Relaxed structures from a DFT study of Cl substituting for Si at the coincidence interface of Si-terminated CoSi2(111) with Ta-terminated WC-type TaN(0001)

They can include metastable forms and reference structures, such as a clean host or a free molecule. Learned potentials proposed many of the starting structures, and made any amorphous part.

A periodic cell (ClCo35N36Si69Ta48), relaxed in r2SCAN with the first 45 atoms held:
189
Lattice="9.3964 3.255 0 -7.5171 6.51 0 -0.1639 0.9145 26.5371" pbc="T T T"
Si 1.687 0.742 0.128
Si -0.131 4.011 0.103
Si 3.576 4.045 0.129
Si 7.318 3.988 0.099
Si -3.946 4.058 0.101
Si -2.024 7.272 0.135
Si 1.707 7.274 0.096
N 1.868 2.199 21.622
N -0.972 2.737 21.575
N 6.531 3.838 21.599
N 3.727 4.382 21.619
N 0.939 4.903 21.608
N -1.88 5.462 21.583
N -4.708 6.033 21.604
N 5.61 6.568 21.572
N -2.832 8.194 21.626
N 2.803 7.103 21.67
N -0.011 7.632 21.677
N 1.852 9.805 21.669
Ta 0.573 3.221 23.025
Ta 5.259 4.99 23.018
Ta -3.072 6.56 23.031
Ta -2.212 3.837 23.082
Ta 8.086 4.396 23.073
Ta 2.438 5.461 23.113
Ta -0.325 5.97 23.085
Ta -5.94 7.055 23.11
Ta 4.397 7.661 23.074
Ta -1.253 8.77 23.114
Ta 3.425 2.756 23.169
Ta 1.547 8.18 23.328
Si 5.187 3.729 25.204
Si 1.699 3.808 25.207
Si 3.328 7.011 25.234
Si -0.369 7.232 25.238
Si -4.138 7.261 25.209
Si 1.672 10.322 25.232
Si -2.219 3.852 25.54
Co -0.35 2.758 25.626
Co -2.204 6.015 25.647
Co 5.301 6.028 25.629
Co -5.937 5.936 25.697
Co 1.456 6.027 25.702
Co -0.284 9.345 25.703
Co 3.421 2.764 26.134
Si -0.171 1.859 1.57
Si -5.805 5.114 1.581
Si -2.036 5.124 1.577
Si 1.702 5.126 1.583
Si 5.464 5.137 1.569
Si -0.161 8.386 1.584
Si 3.596 1.874 1.79
Co -3.917 4.045 2.342
Co -0.169 4.031 2.343
Co 7.346 4.054 2.339
Co 1.711 7.296 2.343
Co 1.683 0.765 2.371
Co 3.591 4.083 2.373
Co -2.009 7.279 2.381
Si 1.704 2.961 3.146
Si 5.481 2.97 3.142
Si 3.597 6.243 3.142
Si 1.687 9.46 3.141
Si -2.046 2.964 3.156
Si -3.919 6.206 3.158
Si -0.143 6.193 3.156
Si 1.724 0.804 4.671
Si -3.915 4.068 4.655
Si -0.165 4.063 4.657
Si 3.593 4.068 4.669
Si 7.352 4.088 4.654
Si -2.033 7.323 4.68
Si 1.708 7.316 4.655
Co 1.716 2.976 5.429
Co 5.48 2.996 5.424
Co 3.596 6.237 5.424
Co 1.708 9.498 5.421
Co -2.043 3.003 5.466
Co -3.901 6.239 5.452
Co -0.165 6.227 5.452
Si 3.595 8.412 6.141
Si -0.166 1.901 6.188
Si 3.606 1.909 6.19
Si 1.722 5.149 6.188
Si 5.475 5.166 6.203
Si -0.163 8.415 6.181
Si -2.034 5.162 6.267
Si -2.07 3.021 7.743
Si 1.717 2.996 7.705
Si 5.49 3.042 7.699
Si -0.148 6.249 7.725
Si 3.601 6.244 7.705
Si -3.881 6.292 7.722
Si 1.711 9.525 7.704
Co 3.638 8.437 8.42
Co -0.208 1.933 8.514
Co 3.618 1.976 8.512
Co 1.737 5.156 8.505
Co 5.461 5.168 8.54
Co -0.164 8.43 8.484
Co -2.024 5.194 8.62
Si -5.797 7.355 9.1
Si 1.751 7.353 9.121
Si -3.96 4.059 9.203
Si -0.08 4.061 9.199
Si -2.042 7.455 9.169
Si 7.334 4.079 9.283
Si 3.591 4.117 9.355
Si -0.232 8.446 10.741
Si 3.739 8.454 10.687
Si 3.603 1.939 10.78
Si -0.223 2.01 10.775
Si 1.691 5.218 10.784
Si 5.463 5.245 10.817
Cl -1.958 5.298 10.852
Co -5.868 7.418 11.307
Co 1.831 7.493 11.325
Co 7.263 4.004 11.654
Co 3.546 4.203 11.806
Co -3.86 4.063 11.934
Co -0.157 4.218 11.936
Co -2.102 7.384 11.992
Si 1.717 2.959 12.2
Si 5.341 3.046 12.166
Si 3.58 6.405 12.183
Si 1.774 9.603 12.215
Si -1.942 2.775 12.304
Si -4.296 6.341 12.338
Si 0.148 6.654 12.278
Ta 5.32 4.92 14.179
Ta 3.437 2.757 14.287
Ta 8.109 4.338 14.342
Ta 2.468 5.42 14.325
Ta -5.981 7.121 14.298
Ta 1.568 8.095 14.333
Ta 0.532 3.29 14.421
Ta -2.226 3.896 14.44
Ta 4.388 7.671 14.362
Ta -1.208 8.661 14.354
Ta -0.392 5.941 14.475
Ta -3.095 6.55 14.459
N 1.866 2.214 15.803
N 6.545 3.827 15.783
N 3.742 4.369 15.75
N -4.723 6.017 15.833
N 5.596 6.546 15.815
N 2.808 7.059 15.814
N -2.818 8.185 15.845
N 1.862 9.78 15.798
N -0.987 2.73 15.855
N 0.918 4.894 15.88
N -1.913 5.461 15.936
N -0.002 7.613 15.861
Ta 5.299 4.914 17.227
Ta 3.43 2.748 17.251
Ta 0.607 3.278 17.286
Ta -2.223 3.821 17.296
Ta 8.12 4.365 17.262
Ta 2.489 5.454 17.264
Ta -0.326 6 17.318
Ta -3.16 6.555 17.304
Ta -5.975 7.086 17.259
Ta 4.355 7.628 17.268
Ta 1.551 8.168 17.278
Ta -1.269 8.719 17.273
N 1.867 2.2 18.72
N -0.964 2.735 18.725
N 6.552 3.833 18.709
N 3.738 4.374 18.709
N 0.93 4.916 18.733
N -1.897 5.461 18.74
N -4.728 6.006 18.724
N 5.606 6.542 18.711
N 2.795 7.089 18.735
N -0.011 7.637 18.746
N -2.839 8.187 18.729
N 1.858 9.794 18.729
Ta 3.426 2.753 20.184
Ta 0.611 3.287 20.167
Ta -2.214 3.834 20.165
Ta 8.118 4.368 20.174
Ta 5.298 4.919 20.15
Ta 2.49 5.466 20.186
Ta -0.321 6.007 20.193
Ta -3.151 6.555 20.173
Ta -5.975 7.09 20.185
Ta 4.358 7.641 20.176
Ta 1.547 8.176 20.232
Ta -1.271 8.718 20.189

A periodic cell (ClCo35N36Si69Ta48), relaxed in r2SCAN with the first 45 atoms held:
189
Lattice="9.3964 3.255 0 -7.5171 6.51 0 -0.1639 0.9145 26.5371" pbc="T T T"
Si 1.687 0.742 0.128
Si -0.131 4.011 0.103
Si 3.576 4.045 0.129
Si 7.318 3.988 0.099
Si -3.946 4.058 0.101
Si -2.024 7.272 0.135
Si 1.707 7.274 0.096
N 1.868 2.199 21.622
N -0.972 2.737 21.575
N 6.531 3.838 21.599
N 3.727 4.382 21.619
N 0.939 4.903 21.608
N -1.88 5.462 21.583
N -4.708 6.033 21.604
N 5.61 6.568 21.572
N -2.832 8.194 21.626
N 2.803 7.103 21.67
N -0.011 7.632 21.677
N 1.852 9.805 21.669
Ta 0.573 3.221 23.025
Ta 5.259 4.99 23.018
Ta -3.072 6.56 23.031
Ta -2.212 3.837 23.082
Ta 8.086 4.396 23.073
Ta 2.438 5.461 23.113
Ta -0.325 5.97 23.085
Ta -5.94 7.055 23.11
Ta 4.397 7.661 23.074
Ta -1.253 8.77 23.114
Ta 3.425 2.756 23.169
Ta 1.547 8.18 23.328
Si 5.187 3.729 25.204
Si 1.699 3.808 25.207
Si 3.328 7.011 25.234
Si -0.369 7.232 25.238
Si -4.138 7.261 25.209
Si 1.672 10.322 25.232
Si -2.219 3.852 25.54
Co -0.35 2.758 25.626
Co -2.204 6.015 25.647
Co 5.301 6.028 25.629
Co -5.937 5.936 25.697
Co 1.456 6.027 25.702
Co -0.284 9.345 25.703
Co 3.421 2.764 26.134
Si -0.114 1.864 1.573
Si -5.749 5.122 1.583
Si -1.976 5.126 1.575
Si 1.76 5.13 1.583
Si 5.521 5.137 1.568
Si -0.106 8.386 1.583
Si 3.679 1.877 1.79
Co -3.853 4.05 2.336
Co -0.098 4.035 2.344
Co 7.413 4.053 2.336
Co 1.777 7.3 2.343
Co 1.757 0.776 2.37
Co 3.66 4.085 2.377
Co -1.935 7.274 2.389
Si -1.971 2.966 3.129
Si 5.563 2.968 3.143
Si 3.671 6.247 3.133
Si 1.767 9.464 3.137
Si 1.789 2.966 3.153
Si -3.841 6.209 3.153
Si -0.059 6.197 3.163
Si 7.499 4.083 4.65
Si 1.87 0.818 4.677
Si -3.781 4.078 4.651
Si -0.008 4.069 4.658
Si 3.748 4.077 4.677
Si -1.874 7.315 4.691
Si 1.852 7.327 4.658
Co -1.892 3.011 5.417
Co 1.884 2.993 5.442
Co 5.642 2.987 5.423
Co -3.755 6.242 5.444
Co 3.739 6.254 5.413
Co 1.864 9.503 5.419
Co 0.013 6.221 5.463
Si -0.007 1.914 6.15
Si 3.776 1.907 6.201
Si -5.64 5.166 6.173
Si -1.866 5.17 6.235
Si 1.9 5.159 6.239
Si 5.636 5.168 6.153
Si 0.007 8.407 6.191
Si 1.992 3.037 7.728
Si 5.733 3.012 7.709
Si -1.828 3.053 7.704
Si -3.655 6.285 7.73
Si 3.809 6.269 7.69
Si 1.951 9.531 7.705
Si 0.095 6.231 7.753
Co 0.071 2.004 8.439
Co 5.687 5.21 8.438
Co 3.883 1.947 8.512
Co -5.537 5.172 8.47
Co 0.096 8.396 8.495
Co -1.783 5.203 8.586
Co 2.009 5.177 8.589
Si 7.604 4.105 9.131
Si -5.561 7.376 9.099
Si -3.654 4.132 9.275
Si 0.108 4.151 9.348
Si 2 7.356 9.298
Si 3.894 4.072 9.357
Si -1.788 7.371 9.378
Si 5.818 5.313 10.618
Si 0.112 2.006 10.676
Si -5.484 5.157 10.71
Si 0.173 8.457 10.722
Si 3.872 1.896 10.793
Si -1.743 5.196 10.85
Si 2.078 5.185 10.844
Co -5.615 7.358 11.303
Co 7.668 4.149 11.371
Co 2.207 7.368 11.734
Co -3.511 4.035 11.826
Co 3.905 4.019 11.845
Co 0.224 4.3 11.841
Co -1.872 7.224 11.854
Si -1.521 2.922 12.248
Si 1.962 2.884 12.217
Si 4.004 6.199 12.15
Si -3.95 6.254 12.19
Si 0.27 6.545 12.185
Si 1.985 9.618 12.215
Cl 6.044 3.53 12.601
Ta 2.381 5.437 14.188
Ta 8.064 4.335 14.282
Ta 5.19 4.965 14.336
Ta -5.962 7.118 14.284
Ta 4.313 7.68 14.296
Ta 1.504 8.129 14.333
Ta 3.406 2.743 14.379
Ta 0.507 3.276 14.369
Ta -2.298 3.859 14.425
Ta -0.448 5.966 14.443
Ta -3.128 6.559 14.474
Ta -1.307 8.614 14.461
N 1.83 2.209 15.808
N -1.022 2.727 15.818
N 6.513 3.828 15.809
N 3.685 4.373 15.787
N 0.879 4.891 15.816
N -4.76 6.01 15.829
N 5.55 6.555 15.824
N 2.75 7.069 15.772
N 1.827 9.793 15.771
N -1.948 5.444 15.924
N -0.051 7.609 15.875
N -2.866 8.177 15.903
Ta 2.452 5.457 17.241
Ta 3.392 2.749 17.28
Ta 0.577 3.28 17.263
Ta -2.251 3.82 17.288
Ta 8.092 4.366 17.25
Ta 5.266 4.918 17.254
Ta -0.357 5.993 17.305
Ta -3.19 6.545 17.312
Ta -6.007 7.085 17.254
Ta 4.32 7.629 17.255
Ta 1.519 8.169 17.27
Ta -1.298 8.716 17.305
N 1.839 2.2 18.721
N -0.983 2.736 18.714
N 6.537 3.837 18.715
N 3.709 4.379 18.715
N 0.909 4.915 18.718
N -1.915 5.456 18.738
N -4.753 6.002 18.722
N 5.584 6.546 18.714
N 2.772 7.089 18.723
N -0.028 7.632 18.749
N -2.862 8.182 18.743
N 1.836 9.794 18.724
Ta 3.413 2.753 20.191
Ta 0.599 3.288 20.161
Ta -2.225 3.833 20.163
Ta 8.108 4.369 20.172
Ta 5.286 4.921 20.156
Ta 2.477 5.467 20.181
Ta -0.331 6.005 20.189
Ta -3.162 6.553 20.176
Ta -5.987 7.09 20.184
Ta 4.346 7.641 20.174
Ta 1.537 8.176 20.229
Ta -1.28 8.717 20.197

A slab (ClCo35N36Si69Ta48), relaxed in r2SCAN with the first 45 atoms held:
189
Lattice="9.3964 3.255 0 -7.5171 6.51 0 0 0 37.41" pbc="T T F"
N -0.974 2.744 13.722
N -3.788 3.32 13.722
N 6.529 3.841 13.749
N 0.934 4.908 13.749
N -1.882 5.469 13.722
N -4.71 6.039 13.749
N -0.03 0.044 13.817
N 4.682 1.687 13.768
N 1.865 2.205 13.768
N 3.722 4.386 13.768
N 2.799 7.108 13.817
N -0.016 7.635 13.817
Ta -1.312 1.146 15.223
Ta 0.571 3.227 15.17
Ta -2.215 3.844 15.227
Ta -5.002 4.412 15.223
Ta 5.255 4.995 15.17
Ta -0.329 5.974 15.223
Ta -3.073 6.565 15.17
Ta 1.574 0.55 15.258
Ta 6.261 2.263 15.258
Ta 3.423 2.759 15.314
Ta 2.434 5.465 15.258
Ta 1.544 8.184 15.473
Si -0.207 0.553 17.38
Si 5.188 3.728 17.352
Si 1.702 3.803 17.352
Si 3.328 7.006 17.38
Si -0.368 7.228 17.38
Si -4.138 7.257 17.352
Si -2.215 3.844 17.686
Co -0.345 2.753 17.779
Co 7.234 2.831 17.846
Co -5.937 5.933 17.846
Co -2.204 6.009 17.779
Co 1.456 6.023 17.846
Co 5.302 6.026 17.779
Co 3.423 2.759 18.279
Si 1.526 1.652 18.813
Si -0.294 4.922 18.784
Si 7.155 4.897 18.784
Si -4.108 4.968 18.784
Si 3.413 4.956 18.813
Si -2.187 8.18 18.813
Si 1.544 8.184 18.778
Cl 1.233 6.559 4.511
Ta 1.542 0.576 6.512
Ta -1.279 1.118 6.511
Ta 6.217 2.238 6.518
Ta 3.412 2.767 6.51
Ta 0.598 3.269 6.514
Ta -2.202 3.847 6.505
Ta -5.004 4.399 6.516
Ta 5.293 4.939 6.508
Ta 2.476 5.48 6.474
Ta -0.325 6.019 6.472
Ta -3.144 6.563 6.508
Ta 1.541 8.174 6.479
N -0.023 0.041 7.978
N 4.673 1.678 7.985
N 1.857 2.212 7.985
N -0.963 2.754 7.982
N -3.778 3.304 7.981
N 6.552 3.846 7.985
N 3.732 4.389 7.973
N 0.918 4.928 7.972
N -1.897 5.474 7.97
N -4.718 6.017 7.985
N 2.797 7.102 7.976
N -0.022 7.644 7.976
Ta 1.543 0.587 9.415
Ta -1.276 1.128 9.412
Ta 6.244 2.215 9.415
Ta 3.422 2.76 9.412
Ta 0.605 3.302 9.408
Ta -2.213 3.844 9.403
Ta -5.037 4.387 9.412
Ta 5.301 4.931 9.407
Ta 2.483 5.473 9.404
Ta -0.333 6.016 9.4
Ta -3.153 6.559 9.407
Ta 1.544 8.184 9.415
N -0.024 0.039 10.88
N 4.677 1.679 10.869
N 1.86 2.213 10.869
N -0.964 2.754 10.86
N -3.783 3.306 10.86
N 6.554 3.842 10.865
N 3.73 4.388 10.866
N 0.92 4.931 10.859
N -1.894 5.473 10.857
N -4.722 6.017 10.865
N 2.792 7.103 10.877
N -0.016 7.643 10.877
Ta 1.541 0.588 12.332
Ta -1.28 1.122 12.321
Ta 6.244 2.214 12.331
Ta 3.423 2.76 12.332
Ta 0.607 3.298 12.304
Ta -2.215 3.844 12.3
Ta -5.039 4.396 12.321
Ta 5.296 4.929 12.305
Ta 2.484 5.475 12.329
Ta -0.325 6.014 12.318
Ta -3.151 6.561 12.305
Ta 1.544 8.184 12.373
Si -0.342 2.747 20.258
Si 7.187 2.763 20.269
Si -5.972 6.006 20.268
Si -2.204 6.013 20.259
Si 1.537 6.017 20.269
Si 5.296 6.022 20.26
Si 3.419 2.76 20.471
Co -4.087 4.931 21.033
Co -0.337 4.916 21.029
Co 7.173 4.933 21.033
Co 1.545 8.185 21.035
Co 1.507 1.652 21.073
Co 3.421 4.969 21.073
Co -2.185 8.164 21.067
Si -0.365 0.577 21.85
Si -2.216 3.841 21.835
Si 1.535 3.845 21.849
Si 5.306 3.847 21.846
Si -4.095 7.09 21.848
Si -0.313 7.079 21.836
Si 3.426 7.128 21.847
Si -0.334 4.922 23.35
Si 1.537 1.669 23.382
Si -4.091 4.929 23.355
Si 3.422 4.934 23.38
Si 7.178 4.927 23.355
Si -2.213 8.179 23.374
Si 1.544 8.184 23.356
Co -0.345 0.586 24.144
Co -2.214 3.84 24.13
Co 1.544 3.841 24.142
Co 5.3 3.84 24.138
Co -4.096 7.096 24.142
Co -0.331 7.09 24.116
Co 3.426 7.107 24.139
Si 7.177 2.748 24.881
Si -0.338 2.755 24.896
Si 3.422 2.755 24.904
Si -5.978 6.015 24.901
Si -2.211 6.009 24.876
Si 1.545 6.013 24.881
Si 5.303 6.012 24.891
Si -0.336 0.591 26.449
Si -2.216 3.832 26.436
Si 1.551 3.833 26.446
Si 5.3 3.842 26.437
Si -4.101 7.093 26.445
Si -0.334 7.09 26.412
Si 3.431 7.097 26.44
Co 3.432 2.749 27.216
Co 7.178 2.749 27.179
Co -0.336 2.762 27.211
Co -5.982 6.005 27.214
Co -2.213 6.003 27.175
Co 1.55 6.011 27.177
Co 5.303 6.007 27.203
Si 1.545 1.667 27.969
Si -4.093 4.928 27.97
Si -0.329 4.934 27.959
Si 3.42 4.92 27.976
Si 7.186 4.917 27.969
Si -2.206 8.166 27.964
Si 1.532 8.172 27.963
Si 3.464 2.723 29.516
Si -0.331 2.802 29.514
Si 7.181 2.768 29.472
Si -6.019 5.986 29.515
Si -2.228 5.999 29.467
Si 1.56 6 29.468
Si 5.302 6.006 29.5
Co 1.543 1.666 30.245
Co -0.331 4.98 30.235
Co -2.166 8.143 30.24
Co 1.493 8.148 30.238
Co -4.106 4.923 30.257
Co 3.429 4.909 30.264
Co 7.19 4.933 30.257
Si -0.323 0.594 30.87
Si -2.218 3.835 30.881
Si 1.55 3.816 30.871
Si 5.305 3.841 30.885
Si -4.114 7.096 30.87
Si 3.429 7.088 30.884

A slab (ClCo35N36Si69Ta48), relaxed in r2SCAN with the first 45 atoms held:
189
Lattice="9.3964 3.255 0 -7.5171 6.51 0 0 0 37.41" pbc="T T F"
N -0.974 2.744 13.722
N -3.788 3.32 13.722
N 6.529 3.841 13.749
N 0.934 4.908 13.749
N -1.882 5.469 13.722
N -4.71 6.039 13.749
N -0.03 0.044 13.817
N 4.682 1.687 13.768
N 1.865 2.205 13.768
N 3.722 4.386 13.768
N 2.799 7.108 13.817
N -0.016 7.635 13.817
Ta -1.312 1.146 15.223
Ta 0.571 3.227 15.17
Ta -2.215 3.844 15.227
Ta -5.002 4.412 15.223
Ta 5.255 4.995 15.17
Ta -0.329 5.974 15.223
Ta -3.073 6.565 15.17
Ta 1.574 0.55 15.258
Ta 6.261 2.263 15.258
Ta 3.423 2.759 15.314
Ta 2.434 5.465 15.258
Ta 1.544 8.184 15.473
Si -0.207 0.553 17.38
Si 5.188 3.728 17.352
Si 1.702 3.803 17.352
Si 3.328 7.006 17.38
Si -0.368 7.228 17.38
Si -4.138 7.257 17.352
Si -2.215 3.844 17.686
Co -0.345 2.753 17.779
Co 7.234 2.831 17.846
Co -5.937 5.933 17.846
Co -2.204 6.009 17.779
Co 1.456 6.023 17.846
Co 5.302 6.026 17.779
Co 3.423 2.759 18.279
Si 1.526 1.652 18.813
Si -0.294 4.922 18.784
Si 7.155 4.897 18.784
Si -4.108 4.968 18.784
Si 3.413 4.956 18.813
Si -2.187 8.18 18.813
Si 1.544 8.184 18.778
Ta 1.543 0.589 6.506
Ta -1.275 1.131 6.505
Ta 6.243 2.217 6.506
Ta 3.423 2.76 6.504
Ta 0.605 3.302 6.502
Ta -2.215 3.845 6.5
Ta -5.035 4.388 6.505
Ta 5.302 4.929 6.502
Ta 2.483 5.473 6.506
Ta -0.335 6.016 6.505
Ta -3.155 6.558 6.502
Ta 1.544 8.185 6.511
N -0.022 0.045 7.984
N 4.677 1.676 7.98
N 1.858 2.216 7.98
N -0.962 2.758 7.977
N -3.782 3.303 7.977
N 6.555 3.844 7.98
N 3.735 4.387 7.98
N 0.918 4.93 7.98
N -1.9 5.473 7.977
N -4.721 6.015 7.98
N 2.795 7.101 7.984
N -0.02 7.643 7.984
Ta 1.543 0.589 9.412
Ta -1.275 1.13 9.409
Ta 6.243 2.216 9.412
Ta 3.423 2.759 9.409
Ta 0.605 3.301 9.405
Ta -2.215 3.844 9.4
Ta -5.036 4.388 9.409
Ta 5.301 4.929 9.405
Ta 2.483 5.473 9.412
Ta -0.334 6.016 9.409
Ta -3.154 6.558 9.405
Ta 1.544 8.184 9.424
N -0.024 0.041 10.88
N 4.678 1.679 10.866
N 1.86 2.213 10.866
N -0.964 2.755 10.857
N -3.784 3.306 10.857
N 6.554 3.842 10.863
N 3.732 4.386 10.866
N 0.92 4.93 10.862
N -1.897 5.473 10.857
N -4.722 6.017 10.863
N 2.793 7.104 10.88
N -0.017 7.643 10.88
Ta 1.541 0.589 12.331
Ta -1.28 1.123 12.32
Ta 6.244 2.214 12.331
Ta 3.423 2.759 12.331
Ta 0.607 3.297 12.304
Ta -2.215 3.844 12.299
Ta -5.039 4.396 12.32
Ta 5.297 4.929 12.304
Ta 2.485 5.475 12.331
Ta -0.325 6.014 12.321
Ta -3.152 6.562 12.304
Ta 1.544 8.184 12.376
Si -0.34 2.749 20.259
Si 7.188 2.765 20.269
Si -5.971 6.008 20.268
Si -2.202 6.015 20.258
Si 1.538 6.02 20.269
Si 5.297 6.024 20.26
Si 3.421 2.762 20.471
Co -4.085 4.934 21.031
Co -0.335 4.92 21.03
Co 7.175 4.934 21.032
Co 1.544 8.188 21.036
Co 1.508 1.655 21.073
Co 3.422 4.972 21.07
Co -2.183 8.165 21.068
Si -0.363 0.581 21.849
Si -2.214 3.844 21.83
Si 1.537 3.847 21.849
Si 5.307 3.85 21.841
Si -4.095 7.092 21.848
Si -0.312 7.082 21.837
Si 3.428 7.131 21.842
Si 1.54 1.675 23.383
Si -4.089 4.934 23.354
Si -0.328 4.926 23.352
Si 3.425 4.939 23.379
Si 7.18 4.932 23.354
Si -2.214 8.182 23.376
Si 1.547 8.193 23.358
Co -0.343 0.597 24.143
Co -2.21 3.844 24.123
Co 1.551 3.844 24.142
Co 5.301 3.845 24.13
Co -4.099 7.097 24.141
Co -0.328 7.096 24.117
Co 3.428 7.114 24.131
Si -0.333 2.767 24.905
Si 3.427 2.755 24.912
Si 7.179 2.754 24.879
Si -5.982 6.021 24.91
Si -2.209 6.015 24.874
Si 1.548 6.019 24.879
Si 5.305 6.017 24.879
Si -0.336 0.616 26.449
Si -2.21 3.845 26.427
Si 1.571 3.835 26.447
Si 5.305 3.844 26.428
Si -4.112 7.088 26.445
Si -0.33 7.099 26.415
Si 3.428 7.105 26.431
Co 3.451 2.737 27.225
Co -0.324 2.793 27.221
Co 7.182 2.761 27.173
Co -6.003 6.009 27.224
Co -2.213 6.012 27.169
Co 1.555 6.016 27.172
Co 5.306 6.015 27.184
Si 1.548 1.676 27.985
Si -4.111 4.929 27.954
Si 3.44 4.912 27.96
Si 7.194 4.947 27.954
Si -0.326 4.957 27.996
Si -2.191 8.168 28
Si 1.523 8.175 28
Si 7.187 2.841 29.424
Si -2.281 5.978 29.42
Si 1.619 5.974 29.422
Si 3.508 2.705 29.532
Si -0.321 2.858 29.531
Si -6.059 5.975 29.532
Si 5.306 6.015 29.487
Co -4.125 4.934 30.247
Co 7.208 4.96 30.248
Co 1.547 1.675 30.262
Co 3.442 4.897 30.254
Co -0.328 5.1 30.327
Co -2.066 8.098 30.33
Co 1.4 8.102 30.33
Si -0.327 0.605 30.888
Si 1.558 3.832 30.887
Si -2.233 3.855 30.902
Si 5.327 3.861 30.907
Si -4.106 7.097 30.886
Si 3.432 7.077 30.906
Cl -0.33 7.097 31.679

A slab (ClCo35N36Si69Ta48), relaxed in r2SCAN with the first 45 atoms held:
189
Lattice="9.3964 3.255 0 -7.5171 6.51 0 0 0 37.41" pbc="T T F"
N -0.974 2.744 13.722
N -3.788 3.32 13.722
N 6.529 3.841 13.749
N 0.934 4.908 13.749
N -1.882 5.469 13.722
N -4.71 6.039 13.749
N -0.03 0.044 13.817
N 4.682 1.687 13.768
N 1.865 2.205 13.768
N 3.722 4.386 13.768
N 2.799 7.108 13.817
N -0.016 7.635 13.817
Ta -1.312 1.146 15.223
Ta 0.571 3.227 15.17
Ta -2.215 3.844 15.227
Ta -5.002 4.412 15.223
Ta 5.255 4.995 15.17
Ta -0.329 5.974 15.223
Ta -3.073 6.565 15.17
Ta 1.574 0.55 15.258
Ta 6.261 2.263 15.258
Ta 3.423 2.759 15.314
Ta 2.434 5.465 15.258
Ta 1.544 8.184 15.473
Si -0.207 0.553 17.38
Si 5.188 3.728 17.352
Si 1.702 3.803 17.352
Si 3.328 7.006 17.38
Si -0.368 7.228 17.38
Si -4.138 7.257 17.352
Si -2.215 3.844 17.686
Co -0.345 2.753 17.779
Co 7.234 2.831 17.846
Co -5.937 5.933 17.846
Co -2.204 6.009 17.779
Co 1.456 6.023 17.846
Co 5.302 6.026 17.779
Co 3.423 2.759 18.279
Si 1.526 1.652 18.813
Si -0.294 4.922 18.784
Si 7.155 4.897 18.784
Si -4.108 4.968 18.784
Si 3.413 4.956 18.813
Si -2.187 8.18 18.813
Si 1.544 8.184 18.778
Cl -4.723 6.018 4.633
Ta 1.504 0.624 6.496
Ta -1.277 1.129 6.509
Ta 6.242 2.219 6.51
Ta 3.428 2.782 6.511
Ta 0.607 3.305 6.506
Ta -2.197 3.829 6.507
Ta 5.304 4.928 6.507
Ta 2.481 5.473 6.51
Ta -0.333 6.013 6.509
Ta -3.104 6.575 6.492
Ta 4.351 7.59 6.494
Ta 1.523 8.177 6.518
N -4.721 6.015 7.944
N -0.027 0.048 7.982
N 4.681 1.679 7.977
N 1.855 2.221 7.978
N -0.965 2.762 7.979
N -3.782 3.297 7.974
N 6.555 3.844 7.982
N 3.734 4.382 7.982
N 0.918 4.93 7.982
N -1.895 5.473 7.975
N 2.793 7.096 7.982
N -0.015 7.645 7.987
Ta 1.544 0.588 9.405
Ta -1.275 1.132 9.413
Ta 6.245 2.216 9.416
Ta 3.422 2.756 9.411
Ta 0.603 3.301 9.409
Ta -2.218 3.847 9.402
Ta -5.035 4.39 9.402
Ta 5.3 4.928 9.409
Ta 2.484 5.472 9.416
Ta -0.332 6.017 9.413
Ta -3.155 6.557 9.398
Ta 1.547 8.186 9.425
N -0.022 0.042 10.879
N 4.677 1.677 10.865
N 1.86 2.212 10.865
N -0.965 2.756 10.858
N -3.785 3.307 10.857
N 6.554 3.842 10.863
N 3.732 4.384 10.867
N 0.92 4.93 10.863
N -1.898 5.474 10.857
N -4.722 6.017 10.857
N 2.794 7.104 10.879
N -0.015 7.644 10.881
Ta 1.541 0.589 12.33
Ta -1.28 1.123 12.322
Ta 6.244 2.214 12.332
Ta 3.423 2.759 12.332
Ta 0.607 3.297 12.305
Ta -2.215 3.845 12.3
Ta -5.038 4.396 12.319
Ta 5.297 4.929 12.305
Ta 2.485 5.475 12.332
Ta -0.325 6.014 12.322
Ta -3.152 6.561 12.303
Ta 1.545 8.184 12.376
Si -0.341 2.749 20.259
Si 7.188 2.765 20.269
Si -5.971 6.008 20.268
Si -2.204 6.015 20.259
Si 1.538 6.019 20.27
Si 5.296 6.024 20.26
Si 3.419 2.763 20.472
Co -4.086 4.933 21.034
Co -0.336 4.919 21.03
Co 7.174 4.935 21.033
Co 1.545 8.188 21.036
Co 1.507 1.655 21.073
Co 3.422 4.972 21.073
Co -2.184 8.166 21.067
Si -2.215 3.844 21.836
Si 1.535 3.847 21.85
Si 5.307 3.85 21.847
Si -4.095 7.092 21.849
Si -0.313 7.082 21.837
Si 3.427 7.13 21.847
Si -0.364 0.58 21.851
Si 1.538 1.673 23.383
Si -4.09 4.934 23.356
Si -0.334 4.926 23.351
Si 3.423 4.939 23.381
Si 7.179 4.931 23.356
Si -2.212 8.183 23.375
Si 1.545 8.189 23.357
Co -0.344 0.59 24.145
Co -2.213 3.844 24.131
Co 1.545 3.845 24.143
Co 5.301 3.844 24.138
Co -4.096 7.101 24.143
Co -0.33 7.094 24.117
Co 3.427 7.112 24.14
Si -0.337 2.76 24.898
Si 3.423 2.76 24.905
Si 7.178 2.752 24.883
Si -5.977 6.02 24.903
Si -2.211 6.013 24.878
Si 1.546 6.018 24.882
Si 5.304 6.016 24.892
Si -2.215 3.838 26.437
Si 1.552 3.839 26.447
Si 5.301 3.848 26.438
Si -4.1 7.098 26.447
Si -0.332 7.096 26.413
Si 3.432 7.102 26.441
Si -0.335 0.597 26.45
Co -0.335 2.768 27.213
Co 3.434 2.755 27.218
Co 7.179 2.755 27.181
Co -5.981 6.01 27.215
Co -2.212 6.01 27.177
Co 1.551 6.016 27.179
Co 5.304 6.013 27.205
Si 1.546 1.673 27.971
Si -4.092 4.934 27.972
Si -0.327 4.94 27.962
Si 3.421 4.926 27.978
Si 7.187 4.923 27.971
Si -2.204 8.172 27.966
Si 1.533 8.178 27.966
Si 3.465 2.73 29.518
Si -0.33 2.808 29.516
Si 7.182 2.774 29.474
Si -6.017 5.992 29.517
Si -2.226 6.006 29.469
Si 1.56 6.006 29.469
Si 5.304 6.013 29.502
Co 1.544 1.672 30.247
Co -0.33 4.986 30.238
Co -2.165 8.151 30.243
Co 1.494 8.154 30.242
Co -4.104 4.93 30.26
Co 3.43 4.917 30.267
Co 7.191 4.939 30.259
Si -0.321 0.601 30.872
Si -2.217 3.841 30.883
Si 1.551 3.822 30.873
Si 5.306 3.849 30.887
Si -4.113 7.103 30.872
Si 3.431 7.095 30.886
